DFT results

| Formula | Symmetry | Method | Remark | Formation energy [eV/atom] | expt. |
|---|---|---|---|---|---|
| Sr2AsCl | R-3m | SevenNet-l3i5 (machine-learned potential) | - | -1.71 | - |
| Zr2CSn | R-3m | HSE06 | - | -0.87 | - |
| Ag2Au3PtPd4La2 | Pm | r2SCAN | - | -0.66 | - |
| Ba4BiSbO8 | Cmmm | r²SCAN+D3(BJ) | - | -2.46 | - |
| AlNaI4 | I-4 | PBEsol | - | -1.05 | - |
| Cd5Ag | P-6m2 | HSE06 | - | -0.04 | - |
| AlAgPtPd | I4/mmm | HSE06 | - | -0.78 | - |
| Cu2RhHf3 | P4/mmm | vdW-DF-cx | doubtful: it includes the strain energy of another functional's geometry | -0.35 | - |
| SnMgSiO5 | Cc | optB88-vdW | doubtful: it includes the strain energy of another functional's geometry | -2.58 | - |
| Cr2WTi | Fm-3m | RPA@r²SCAN | - | 0.00 | - |
| ordered Mg1.5Zn0.5CuSi | P3m1 | PBEsol | - | -0.05 | - |
| Au2In3 | P-3m1 | HSE06 | - | -0.19 | - |
| Ag5Hf | P4/mmm | SCAN | doubtful: it includes the strain energy of another functional's geometry | 0.02 | - |
| NiFe2Hf3 | P4/mmm | MACE-MPA-0 (machine-learned potential) | - | -0.36 | - |
| Cs2RbMg3H9 | R-3m | r2SCAN | - | -0.33 | - |
| Ga3Sr2Ba | P-1 | r²SCAN+SOC | - | -0.48 | - |
| TaInY2O7 | Ama2 | r2SCAN | - | -3.22 | - |
| SnIrZrLi | F-43m | MS2 | - | -0.84 | - |
| ferroelectric TaLiO3 | R3c | vdW-DF-cx | - | -2.84 | formation enthalpy -1419.2 kJ/mol (hexagonal, 298 K) |
| ordered LiIn0.5Ga0.5Se2 | I-4 | PET-OMat-S+D3(BJ) (machine-learned potential) | - | -0.89 | - |
| Al2InNSb2 | Imm2 | r2SCAN | - | -0.31 | - |
| Ba3SrAg4P2As2 | Cm | PBEsol | - | -0.79 | - |
| MgRbH2F | P4/mmm | HSE06 | - | -1.28 | - |
| LaGdGa2Al6 | Amm2 | HSE06 | - | -0.42 | - |
| CuLu3O6 | P-1 | SevenNet-l3i5 (machine-learned potential) | - | -2.88 | - |
| CdHgMgS3 | Imm2 | PBEsol | - | -0.75 | - |
| AlTaCd2B8 | P6/mmm | r2SCAN | - | 0.02 | - |
| WSnS2Te2 | C2 | r2SCAN | - | -0.22 | - |
| Sr2LuAgF8 | I4/mmm | WC | - | -3.43 | - |
| ZrMoSi2 | P21/m | LDA | doubtful: it includes the strain energy of another functional's geometry | -0.60 | - |
| ZnCa3O4 | Pm-3m | PBEsol | - | -2.58 | - |
| ordered Cd0.5Zn0.5Se0.75Te0.25 | Pm | PET-OMAD-S (machine-learned potential) | - | -0.54 | - |